CoSn (P6/mmm), (10-10) surface by DFT (r2SCAN) -> γ_surf 1.2 J m-2